CuPbS3 in P2_1/m, no. 11
functional: r2SCAN+rVV10
remark: doubtful: the cell's symmetry or starting geometry may have kept it from a lower structure
density: 4.959 g/cm³
mean distance to the nearest neighbour: 2.374 Å
lattice constant a: 7.007 Å
lattice constant b: 3.794 Å
lattice constant c: 9.359 Å
β of the conventional cell: 99.03 °

TlRbLa2O4 in P-6m2, no. 187
functional: MACE-MPA-0 (machine-learned potential)
formation energy: -2.58 eV per atom

Ti5Ni6Al in Immm, no. 71, on the lattice of Ti5Ru6Al
functional: GGA-PBEsol
elastic Debye temperature: 343.8 K

K5AuP2 in R-3m, no. 166
functional: MACE-MPA-0 (machine-learned potential)
bulk modulus: 21 GPa

Pt4Rh in I4/m
functional: LAK
remark: doubtful: it includes the strain energy of another functional's geometry
formation energy: 0.00 eV per atom

ZrScGa4 in P6/mmm, no. 191
functional: GGA-PBEsol
formation energy: -0.57 eV per atom

magnesium orthostannate in C2/m, no. 12
functional: MVS
electron effective mass: 0.33 electron masses

Ta2Co in I4/mcm, no. 140, -3% uniaxial strain along [110]
functional: PET-OMAD-S (machine-learned potential)
energy relative to the unstrained cell: 6.178 meV/atom
uniaxial stress, positive in tension: -4.398 GPa

Sr3Cu2O5 in Immm, no. 71
functional: GGA-PBEsol
volume: 13.8 Å³ per atom

Sc4Si5Ge3 in Cm
functional: PET-OMat-S (machine-learned potential)
volume: 17.5 Å³ per atom

Ta4CoAl3 in Cm, no. 8
functional: HSE
magnetic moment: 0.32 μB per atom

Pb5Se4Te in Immm
functional: PET-OMat-S (machine-learned potential)
shear modulus (Hill average): 20.86 GPa
Young's modulus (Hill average): 53.81 GPa
Poisson's ratio (Hill average): 0.290
longitudinal speed of sound in a polycrystal: 2.987 km/s
transverse speed of sound in a polycrystal: 1.625 km/s
elastic Debye temperature: 171.6 K

MgPd2Ag in Fm-3m, no. 225
functional: EAM (force field)
lowest optical phonon at the zone centre (negative if imaginary): 123.1 cm⁻¹

CS2 in P42/mnm
functional: HSE12s
remark: doubtful
hole mass (harmonic mean over directions): 1.145 m_e

ZrFe2In5 in I4/mmm, no. 139
functional: GGA-PBEsol
magnetic moment: 0.53 μB per atom

InGaB2N4 in P3m1, no. 156
functional: LDA
hole mass (harmonic mean over directions): 0.574 m_e
shear modulus (Hill average): 79.81 GPa
Young's modulus (Hill average): 214.5 GPa
elastic constant C11: 289.6 GPa
elastic constant C12: 201.2 GPa

InB3N4 in Cm, no. 8
functional: GGA-PBEsol
volume: 10.2 Å³ per atom

Sr3Ga2As4 in C2/c, no. 15
functional: HSE
calculated smallest direct gap: 1.474 eV

Co2Pd2Ni3 in R3m, no. 160
functional: GGA-PBEsol
lattice constant a: 2.566 Å
lattice constant c: 43.37 Å
density: 10.21 g/cm³
mean distance to the nearest neighbour: 2.476 Å

CoNb6 in I4/mmm, no. 139, +0.75% uniaxial strain along [001]
functional: WC
density of states within about 0.2 eV of the Fermi level: 1.089 states/eV per atom

ZnHfN2 in P3m1, no. 156
functional: LDA
shear modulus (Hill average): 94.97 GPa
Young's modulus (Hill average): 248.2 GPa
elastic constant C11: 400.1 GPa
elastic constant C12: 141.8 GPa
elastic constant C13: 111.6 GPa

Mn2Fe2PtNi3 in I4mm, no. 107
functional: GGA-PBEsol
formation energy: -0.04 eV per atom

Pb2Zn2Se3Te in C2, no. 5
functional: GGA-PBEsol
volume: 30.4 Å³ per atom

Sc5Ag4Tl in P4/mmm, no. 123
functional: PET-OMat-S (machine-learned potential)
shear modulus (Hill average): 25.80 GPa
Young's modulus (Hill average): 69.37 GPa
elastic constant C11: 91.38 GPa
elastic constant C12: 67.31 GPa
elastic constant C13: 65.55 GPa
elastic constant C33: 89.51 GPa

LuAl2GaN4 in Cmmm, no. 65
functional: revTPSS
volume: 9.8 Å³ per atom

C4H6Cl10Si4 in P-1, no. 2
functional: DD-RSH-CAM
calculated smallest direct gap: 8.584 eV

Ba2BiNbO6 in C2/m, no. 12
functional: r²SCAN
electron effective mass: 0.49 electron masses

Cr2FeGa in F-43m, no. 216
functional: BLYP
remark: doubtful: it includes the strain energy of another functional's geometry
formation energy: 0.22 eV per atom

La2PdPtGe2N2 in P-4m2, no. 115, +1.6% uniaxial strain along [110], other dimensions held
functional: r²SCAN
mean distance to the nearest neighbour: 2.157 Å
shortest distance from Ge to its first shell of neighbours: 1.892 Å
longest distance from Ge to its first shell of neighbours: 1.892 Å

HgSbAs in R3m, no. 160
functional: SevenNet-0 (machine-learned potential)
remark: doubtful: it includes the strain energy of another functional's geometry
formation energy: 0.05 eV per atom

Eu2SnSeTe2 in Imm2, no. 44
functional: SCAN+rVV10
largest spin moment on one atom: 6.649 μB

VPO5 in P42/mbc, +2% uniaxial strain along [001]
functional: r²SCAN
electron effective mass: 3.02 electron masses